Computed values

Cu2O(100) with 5.6 bridging OH per nm² (a model of copper's native oxide) versus amorphous SiO2 with 4.1 OH per nm², initial uptake of bis(tert-butylimido)bis(dimethylamido)molybdenum with no inhibitor, precursor at 10 Pa / transition-state theory on optB88-vdW//r²SCAN+rVV10 (no better than guessing on published processes) (remark: r2SCAN+rVV10 missed its lab check on sticking probabilities; first steps on ideal surfaces, not a film's selectivity; one patch of a glass that a learned potential made; the slab has a lower form; this approach missed its lab check on selectivity; uptake on SiO2 may be too high) / log10(rate on oxidised Cu / rate on SiO$_{2}$) at 150 °C: 0.0 / log10(rate on oxidised Cu / rate on SiO$_{2}$) at 250 °C: -0.9 / log10(rate on oxidised Cu / rate on SiO$_{2}$) at 350 °C: -2.3